Calculations on an isolated Li⁰–Na⁰ atom pair (lowest electronic state found, classical scattering by the repulsive part of the potential, Li striking Na at rest, by laboratory energy) with scalar-relativistic r²SCAN (remark: not checked against measurements) yield a nuclear stopping cross section (at 130 eV) of 57.2 eV Å², a nuclear stopping cross section (at 391 eV) of 74.4 eV Å², a nuclear stopping cross section (at 1302 eV) of 77.3 eV Å² and a nuclear stopping cross section (at 3906 eV) of 70.4 eV Å².

With scalar-relativistic r²SCAN, we obtain for an isolated Ti⁰–Au⁰ atom pair (lowest electronic state found, classical scattering by the repulsive part of the potential, Au striking Ti at rest, by laboratory energy) (remark: not checked against measurements) a nuclear stopping cross section (at 511 eV) of 696 eV Å², a nuclear stopping cross section (at 1534 eV) of 1340 eV Å², a nuclear stopping cross section (at 5115 eV) of 2520 eV Å² and a nuclear stopping cross section (at 15345 eV) of 4070 eV Å².

With scalar-relativistic r²SCAN, we obtain for an isolated pair of neutral Ru and Os atoms (lowest electronic state found, classical scattering by the repulsive part of the potential, Ru striking Os at rest, by laboratory energy) (remark: not checked against measurements) a nuclear stopping cross section (at 153 eV) of 330 eV Å², a nuclear stopping cross section (at 459 eV) of 682 eV Å², a nuclear stopping cross section (at 1531 eV) of 1370 eV Å² and a nuclear stopping cross section (at 4594 eV) of 2330 eV Å².

With scalar-relativistic r²SCAN, we obtain for an isolated pair of neutral Ca and Lu atoms (lowest electronic state found, classical scattering by the repulsive part of the potential, Ca striking Lu at rest, by laboratory energy) (remark: not checked against measurements) a nuclear stopping cross section (at 123 eV) of 158 eV Å², a nuclear stopping cross section (at 369 eV) of 290 eV Å², a nuclear stopping cross section (at 1229 eV) of 525 eV Å² and a nuclear stopping cross section (at 3687 eV) of 826 eV Å².

With scalar-relativistic r²SCAN, we obtain for an isolated B⁰–In⁰ atom pair (lowest electronic state found, classical scattering by the repulsive part of the potential, B striking In at rest, by laboratory energy) (remark: not checked against measurements) a nuclear stopping cross section (at 109 eV) of 44.1 eV Å², a nuclear stopping cross section (at 328 eV) of 74.5 eV Å², a nuclear stopping cross section (at 1094 eV) of 116 eV Å² and a nuclear stopping cross section (at 3282 eV) of 147 eV Å².

Calculations on an isolated N⁰–Ca⁰ atom pair (lowest electronic state found, classical scattering by the repulsive part of the potential, N striking Ca at rest, by laboratory energy) with scalar-relativistic r²SCAN (remark: not checked against measurements; the basis may hold a barely bound electron too tightly) yield a nuclear stopping cross section (at 405 eV) of 182 eV Å², a nuclear stopping cross section (at 1349 eV) of 265 eV Å² and a nuclear stopping cross section (at 4048 eV) of 313 eV Å².

Calculations on an isolated pair of neutral Pd and Hg atoms (lowest electronic state found, classical scattering by the repulsive part of the potential, Pd striking Hg at rest, by laboratory energy) with scalar-relativistic r²SCAN (remark: not checked against measurements) yield a nuclear stopping cross section (at 153 eV) of 390 eV Å², a nuclear stopping cross section (at 459 eV) of 764 eV Å², a nuclear stopping cross section (at 1531 eV) of 1470 eV Å² and a nuclear stopping cross section (at 4592 eV) of 2480 eV Å².

With scalar-relativistic r²SCAN, we obtain for an isolated Si⁰–Ti⁰ atom pair (lowest electronic state found, classical scattering by the repulsive part of the potential, Ti striking Si at rest, by laboratory energy) (remark: not checked against measurements) a nuclear stopping cross section (at 270 eV) of 398 eV Å², a nuclear stopping cross section (at 811 eV) of 693 eV Å², a nuclear stopping cross section (at 2704 eV) of 1020 eV Å² and a nuclear stopping cross section (at 8113 eV) of 1360 eV Å².

Calculations on an isolated Pd⁰–Lu⁰ atom pair (lowest electronic state found, classical scattering by the repulsive part of the potential, Pd striking Lu at rest, by laboratory energy) with scalar-relativistic r²SCAN (remark: not checked against measurements) yield a nuclear stopping cross section (at 161 eV) of 361 eV Å², a nuclear stopping cross section (at 482 eV) of 725 eV Å², a nuclear stopping cross section (at 1608 eV) of 1440 eV Å² and a nuclear stopping cross section (at 4825 eV) of 2460 eV Å².

With scalar-relativistic r²SCAN, we obtain for an isolated Xe⁰–Hf⁰ atom pair (lowest electronic state found, classical scattering by the repulsive part of the potential, Xe striking Hf at rest, by laboratory energy) (remark: not checked against measurements) a nuclear stopping cross section (at 174 eV) of 509 eV Å², a nuclear stopping cross section (at 521 eV) of 956 eV Å², a nuclear stopping cross section (at 1736 eV) of 1790 eV Å² and a nuclear stopping cross section (at 5207 eV) of 3010 eV Å².

Calculations on an isolated H⁰–Rb⁰ atom pair (lowest electronic state found, classical scattering by the repulsive part of the potential, H striking Rb at rest, by laboratory energy) with scalar-relativistic r²SCAN (remark: not checked against measurements) yield a nuclear stopping cross section (at 101 eV) of 2.53 eV Å², a nuclear stopping cross section (at 304 eV) of 3.20 eV Å², a nuclear stopping cross section (at 1012 eV) of 3.52 eV Å² and a nuclear stopping cross section (at 3035 eV) of 3.35 eV Å².

Calculations on an isolated Si⁰–Br⁰ atom pair (lowest electronic state found, classical scattering by the repulsive part of the potential, Si striking Br at rest, by laboratory energy) with scalar-relativistic r²SCAN (remark: not checked against measurements) yield a nuclear stopping cross section (at 135 eV) of 190 eV Å², a nuclear stopping cross section (at 405 eV) of 320 eV Å², a nuclear stopping cross section (at 1351 eV) of 527 eV Å² and a nuclear stopping cross section (at 4054 eV) of 731 eV Å².